[DFT (r2SCAN)] amorphous-phase InGaZnO₄, Zn atom (bonded to 4 O at 1.90 to 2.05 Å), defect-free quenched configuration #7 (remark: such values missed their lab check; a learned potential made the glass; the sign means little, as η is near 1): ⁶⁷Zn NMR quadrupolar coupling parameter C_Q = 18.9 MHz, EFG tensor asymmetry = 0.97
[LAK on r²SCAN geometries] amorphous In-Zn-O with In:Zn = 1:1, Zn atom (bonded to 4 O; 3.30 Å from the defect) at an O vacancy (charge +2; the missing O was bonded to 3 In; nearest metals In at 1.9 Å, In at 2.1 Å, In at 2.6 Å, Zn at 2.9 Å and Zn at 3.3 Å) (remark: such values missed their lab check; a learned potential made the glass; the sign means little, as η is near 1): ⁶⁷Zn NMR quadrupolar coupling parameter C_Q = 15.9 MHz
[LAK on r²SCAN geometries] amorphous Ga-Zn-O with Ga:Zn = 1:1, Zn atom (bonded to 4 O; 2.84 Å from the defect) at an O vacancy (charge +2; the missing O was bonded to 2 Ga and 2 Zn; nearest metals Ga at 1.8 Å, Ga at 2.4 Å, Zn at 2.5 Å, Zn at 2.8 Å and Zn at 2.8 Å) (remark: such values missed their lab check; a learned potential made the glass; includes a lasting rearrangement of the glass): ⁶⁷Zn NMR quadrupolar coupling parameter C_Q = -26.1 MHz
[LAK on r²SCAN geometries] amorphous phase of In-Ga-Zn-O with 1:2:1 cation stoichiometry, Zn atom (bonded to 5 O; 2.50 Å from the defect) at interstitial H (charge +1; as a hydroxyl; nearest metals Zn at 2.4 Å, Zn at 2.5 Å, Zn at 2.7 Å, Ga at 3.1 Å and Ga at 3.1 Å) (remark: such values missed their lab check; a learned potential made the glass): ⁶⁷Zn NMR quadrupolar coupling parameter C_Q = 14.4 MHz
[LAK on r²SCAN geometries] amorphous phase of In-Ga-Zn-O with 1:1:2 cation stoichiometry, Zn atom (bonded to 4 O; 3.62 Å from the defect) at an O vacancy (charge +2; the missing O was bonded to 1 Ga and 2 Zn; nearest metals Zn at 2.4 Å, Zn at 2.5 Å, Ga at 3.0 Å, Zn at 3.6 Å and Zn at 3.6 Å) (remark: such values missed their lab check; a learned potential made the glass): ⁶⁷Zn NMR quadrupolar coupling parameter C_Q = 14.2 MHz
[DFT (r2SCAN)] amorphous In-Ga-Zn oxide (In:Ga:Zn = 4:2:3), Zn atom (bonded to 4 O; to 5 O without the defect; 2.33 Å from the defect) at an O vacancy holding one H (charge -1; as H on metal; the missing O was bonded to 1 In, 1 Ga and 2 Zn; nearest metals Zn at 1.6 Å, In at 2.0 Å, In at 2.2 Å, Zn at 2.3 Å and Ga at 3.0 Å) (remark: such values missed their lab check; a learned potential made the glass; it may ionize in a larger cell; metals trap two of the electrons, and in HSE06 such forms are almost never as stable as charge +1): ⁶⁷Zn NMR quadrupolar coupling parameter C_Q = 15.8 MHz, EFG tensor asymmetry = 0.85
[LAK on r²SCAN geometries] amorphous phase of In-Ga-Zn-O with 1:4:1 cation stoichiometry, Zn atom (with a share of the trapped electrons; neighbours O at 1.99, 2.05, 2.15 and 2.20 Å; nearest metal Ga at 2.40 Å; 3.17 Å from the defect) at an O vacancy holding one H (charge -1; as H on metal; the missing O was bonded to 3 Ga; nearest metals Ga at 1.8 Å, Ga at 2.2 Å, Ga at 2.4 Å, Ga at 2.8 Å and Zn at 3.2 Å) (remark: such values missed their lab check; a learned potential made the glass; it may ionize in a larger cell; metals trap two of the electrons, and in HSE06 such forms are almost never as stable as charge +1): ⁶⁷Zn NMR quadrupolar coupling parameter C_Q = 12.5 MHz, EFG tensor asymmetry = 0.40
[DFT (r2SCAN)] amorphous phase of In-Ga-Zn-O with 1:1:4 cation stoichiometry, Zn atom (bonded to 4 O; 3.73 Å from the defect) (the lower in coupling of 2 such) at an O vacancy holding one H (charge +1; as H on metal; the missing O was bonded to 4 Zn; nearest metals Zn at 2.0 Å, Zn at 2.0 Å, Zn at 2.0 Å, Zn at 3.0 Å and Zn at 3.4 Å) (remark: such values missed their lab check; a learned potential made the glass): ⁶⁷Zn NMR quadrupolar coupling parameter C_Q = -31.7 MHz, EFG tensor asymmetry = 0.78
[r²SCAN with semicore states] amorphous In-Zn-O with In:Zn = 1:3, Zn atom (bonded to 4 O at 1.90 to 2.04 Å), defect-free quenched configuration #1 (remark: such values missed their lab check; a learned potential made the glass): ⁶⁷Zn NMR quadrupolar coupling parameter C_Q = -25.5 MHz
[DFT (r2SCAN)] amorphous phase of In-Ga-Zn-O with 2:1:1 cation stoichiometry, Zn atom (bonded to 4 O; 3.69 Å from the defect) at an O vacancy holding one H (charge -1; as H on metal; the missing O was bonded to 1 In, 1 Ga and 2 Zn; nearest metals In at 1.8 Å, Zn at 2.0 Å, Zn at 2.3 Å, Ga at 2.7 Å and Ga at 3.5 Å) (remark: such values missed their lab check; a learned potential made the glass; it may ionize in a larger cell; metals trap two of the electrons, and in HSE06 such forms are almost never as stable as charge +1): ⁶⁷Zn NMR quadrupolar coupling parameter C_Q = 17.4 MHz, EFG tensor asymmetry = 0.77
[DFT (r2SCAN)] amorphous In-Ga-Zn oxide (In:Ga:Zn = 10:1:1), Zn atom (neighbours O at 1.95, 2.01 and 2.03 Å; H at 1.61 Å; nearest metal Ga at 2.91 Å; 1.61 Å from the defect) at an O vacancy holding two H (charge 0; as two H on metals; the missing O was bonded to 2 In, 1 Ga and 1 Zn; nearest metals Ga at 2.2 Å, Zn at 2.2 Å, In at 2.2 Å, In at 2.3 Å and In at 3.6 Å) (remark: such values missed their lab check; a learned potential made the glass): ⁶⁷Zn NMR quadrupolar coupling parameter C_Q = -16.5 MHz, EFG tensor asymmetry = 0.83
[LAK on r²SCAN geometries] amorphous In-Ga-Zn oxide (In:Ga:Zn = 1:3:6), Zn atom (bonded to 4 O; 3.86 Å from the defect) at an O vacancy holding one H (charge -1; as H on metal; the missing O was bonded to 2 Ga and 1 Zn; nearest metals Ga at 1.8 Å, Zn at 2.0 Å, Ga at 2.4 Å, Zn at 2.5 Å and Zn at 3.1 Å) (remark: such values missed their lab check; a learned potential made the glass; it may ionize in a larger cell; metals trap two of the electrons, and in HSE06 such forms are almost never as stable as charge +1): ⁶⁷Zn NMR quadrupolar coupling parameter C_Q = 28.0 MHz
[HSE06 on r²SCAN geometries] amorphous In-Zn-O with In:Zn = 2:1, Zn atom (bonded to 4 O; to 5 O without the defect; 2.76 Å from the defect) at interstitial H (charge +1; as a hydroxyl; nearest metals In at 2.6 Å, In at 2.6 Å, Zn at 2.7 Å, Zn at 2.8 Å and Zn at 3.0 Å) (remark: such values missed their lab check; a learned potential made the glass; includes a lasting rearrangement of the glass): ⁶⁷Zn NMR quadrupolar coupling parameter C_Q = -9.6 MHz
[HSE06 on r²SCAN geometries] amorphous In-Ga-Zn oxide (In:Ga:Zn = 4:1:1), Zn atom (bonded to 4 O; 2.83 Å from the defect) at interstitial H (charge -1; as H on metal; nearest metals In at 1.8 Å, In at 2.1 Å, Zn at 2.2 Å, Zn at 2.8 Å and Ga at 3.0 Å) (remark: such values missed their lab check; a learned potential made the glass; the structure isn't a minimum in HSE06; usually not the lowest form at this charge): ⁶⁷Zn NMR quadrupolar coupling parameter C_Q = 23.9 MHz
[DFT (r2SCAN)] amorphous Ga-Zn oxide (Ga:Zn = 1:5), Zn atom (bonded to 4 O; 3.26 Å from the defect) at an O vacancy holding two H (charge +2; as one H on metal and a hydroxyl; the missing O was bonded to 2 Ga and 1 Zn; nearest metals Ga at 1.4 Å, Zn at 1.9 Å, Ga at 2.3 Å, Zn at 3.6 Å and Zn at 3.6 Å) (remark: such values missed their lab check; a learned potential made the glass; includes a lasting rearrangement of the glass): ⁶⁷Zn NMR quadrupolar coupling parameter C_Q = 23.3 MHz, EFG tensor asymmetry = 0.26
[DFT (r2SCAN)] amorphous In-Ga-Zn oxide (In:Ga:Zn = 2:2:1), Zn atom (bonded to 5 O at 1.97 to 2.34 Å), defect-free, quenched sample 1 (remark: such values missed their lab check; a learned potential made the glass; the sign means little, as η is near 1): ⁶⁷Zn NMR quadrupolar coupling parameter C_Q = 18.4 MHz, EFG tensor asymmetry = 0.97